With optB86b-vdW, we obtain for the neutral point defect Vac$_{\mathrm{Ta}}$ in Ta$_2$Mo$_3$ in R$\bar{3}$m (35-atom simulation cell) a density of electronic states g(E) within roughly 0.4 eV on either side of the Fermi level of 0.659 states/eV per atom. With r2SCAN meta-GGA, we obtain for the neutral point defect Vac$_{\mathrm{N}}$ in Zr$_3$InN$_2$ in P6$_3$/mmc (36-atom simulation cell) a density of electronic states g(E) within roughly 0.4 eV on either side of the Fermi level of 0.463 states/eV per atom. Calculations on Na substituting for Ba (site 1 of 3) in Ba5Ta4O15 in P-3m1 (1 in 5) with HLE17 yield a largest on-site spin moment of 0.079 Bohr magnetons. With r2SCAN meta-GGA, we obtain for the point defect W$_{\mathrm{Zr}}$ in ZrPt$_6$Sn in P4/mmm (1/4 substitution) an a-axis length of 4.014 angstrom, a cell length c of 8.047 angstrom, a mean dopant-site bond length (CN = 12) of 2.773 angstrom and a relative change in mean atomic volume of -0.607 %.